Calculated properties

Ba3HfO9Sn2(01-11) surface (#164), terminated by Ba3O3 over HfSn2O6, from the bulk band edges; r2SCAN; electron affinity 0.67 eV
monoclinic Ge2In2O7(110) surface, terminated by 2 O over In, from the bulk band edges; HSE06; electron affinity 4.94 eV
CrCuS4Sn(110) surface (#74), terminated by a half layer of Cu over S, from the bulk band edges; HSE06; electron affinity 4.75 eV
C28H22CuN8O6(010) surface (#2), terminated by a half layer of H over H, from the bulk band edges; r2SCAN+rVV10; electron affinity 3.49 eV
As4Ga4SZn(11-20) surface (#160), terminated by As4Ga4SZn over As4Ga4SZn, from the bulk band edges; r2SCAN; electron affinity 4.04 eV
SrBi2Te4 (R-3m), (0001) surface, ending in Te over Bi, from the bulk band edges; HSE06; electron affinity 4.36 eV
hexagonal perovskite BaNiO3(11-20) surface, terminated by O over BaNiO, from the bulk band edges; HSE06; electron affinity 3.75 eV
AgInS5Zn3(021) surface (#1), terminated by AgZn3InS4 over S, from the bulk band edges; r2SCAN; electron affinity 4.33 eV